an In dangling bond (backed by two As and one O) near the interface of HfO2 on In-terminated InAs(001), 0.3 Å into the InAs from interface 1, the upper cation-terminated (001) face of InAs against HfO2, total charge 0, reaction: In• + H2 → In-H + H by r²SCAN+rVV10 (remark: one path at one site in one model; the released atom ends up bonded, not free; an end point may not be fully relaxed; the path dips below its end; not checked against measurements) => energy of the final state relative to the neutral dangling bond alone and H2 in the gas 1.20 eV
Ge3≡Ge• dangling bond near the SiO2/Ge(001) interface, 1.1 Å into the Ge from interface 2, total charge 0, reaction: Ge• + H2 → Ge-H + H by r2SCAN meta-GGA (remark: one path at one site in one model; the end was held apart, and is no minimum; not checked against measurements) => energy of the final state relative to the neutral dangling bond alone and H2 in the gas 1.49 eV